DFT results

formula; symmetry; system; theory; calculated energy gap [eV]
W₂₆S₅₃; P1, No. 1; -; HSE06; 1.72
LuNi₂O₄; Fd3̄m, No. 227; -; r2SCAN; 0.00
CrFe₃As₃; P2₁/m, No. 11; -; r2SCAN+rVV10; 0.00
Sr3NiO4; Pnnm; -; r2SCAN+U; 2.10
Na2BeO2; I-42d; -; r2SCAN; 4.15
SrIrO4; P-1; -; r2SCAN; 0.90
FeO (iron(II) oxide); P2₁/c, No. 14; -; r2SCAN+U; 1.26
Ca₂PdSi; Pmc2₁, No. 26; spin-unpolarized; r2SCAN; 0.00